melt-quenched amorphous Ge₀.₁₇As₀.₀₈Se₀.₇₅ by r2SCAN+rVV10 (remark: a learned potential made the glass; this method failed its lab check; its conductivities tend to be low) => κ at 300 K in the Allen-Feldman model 0.132 W m-1 K-1, thermal diffusivity coefficient at 300 K 0.104 mm²/s
a-Ca₀.₆Al₀.₃Ga₀.₁ by r2SCAN (remark: a learned potential made the glass) => resistivity ρ at 300 K (Kubo-Greenwood) 252 μΩ-cm
melt-quenched amorphous Hf₀.₆₅Ta₀.₃₅O₂.₁₇₅ by r2SCAN+rVV10 (remark: a learned potential made the glass) => mass density 8.997 g/cm³, elastic modulus 134.207 GPa, mean cationic coordination number ⟨CN⟩ 6.249, mean bond distance 2.069 Å, formation energy -3.466 eV per atom
melt-quenched amorphous Si₀.₈₇Y₀.₁₃O₁.₉₃₅ by r2SCAN with HSE06's shift (remark: a learned potential made the glass) => calculated optical band gap (Tauc) 6.770 eV, n (λ = 633 nm) 1.544